1. vacuum-separated ZrO2 (-101) slab containing 3 cation layers and constructed from the monoclinic structure (space group P21/c), bare: r²SCAN+rVV10 (remark: not checked against measurements; the film left that phase as it relaxed, and what it became depends on the search) average bond length in cation layer 1 from the surface (averaged over both surfaces) 2.077 angstrom, average bond length in cation layer 2 from the surface (averaged over both surfaces) 2.137 angstrom